Computed values

According to LAK ΔSCF on r²SCAN geometries, an O atom (neighbours Ga at 1.96 Å (which has 5 O), Zn at 2.09 Å (6 O), In at 2.19 Å (6 O), In at 2.23 Å (6 O)) in InGaZnO4 (amorphous, quench rate = 270 K/ps) (defect-free, melt-quenched sample 7) (remark: not checked against measurements; a learned potential made the glass) has an O 1s core-level binding energy shift relative to the O average in the defect-free film of -0.44 eV.
According to HSE06 ΔSCF on r²SCAN geometries, a silicon–oxygen divacancy (Va_Si–Va_O) in α-quartz silicon dioxide (charge 0, atom: O with 1 O at 1.49 Å and 1 Si at 1.70 Å, 1.3 Å from the defect) (remark: such values missed their lab check; the pair came apart as it relaxed) has an O 1s core-level shift relative to the perfect crystal of 1.19 eV.
According to PBEsol ΔSCF on r²SCAN geometries, a vacancy–Ta defect pair (Va_Sn–Ta_Sn) in rutile stannic oxide in #136 (charge -3, atom: O with 1 Ta at 1.83 Å and 1 Sn at 1.99 Å, 1.8 Å from the defect) (remark: such values missed their lab check) has an O 1s core-level shift relative to the perfect crystal of -1.47 eV.
At the HSE06 ΔSCF on r²SCAN geometries level, an O atom (neighbours In at 2.03 Å (which has 4 O), In at 2.09 Å (5 O), In at 2.17 Å (5 O); 3.52 Å from the defect) at interstitial H (charge -1; as H on metal; nearest metals In at 1.8 Å, In at 2.0 Å, In at 3.1 Å, In at 3.4 Å and In at 3.4 Å) in In2O3 in the amorphous phase (remark: not checked against measurements; a learned potential made the glass; usually not the lowest form at this charge; includes a lasting rearrangement of the glass; without the cell's charged background, about 0.2 eV higher per unit of positive charge) shows an O 1s core-level binding energy shift relative to the O average in the defect-free film of -0.25 eV.